{"formula": "Sc at the Σ13 (431) symmetric tilt boundary with a [-111] tilt axis in bcc molybdenum", "case": "0.99 solute atoms per nm²", "xc": "DFT (PBEsol)", "remark": "the same calculation in r2SCAN missed its lab check", "min. E_seg, E(most stable segregation site) − E(most stable site in bulk Mo) [eV]": -0.66}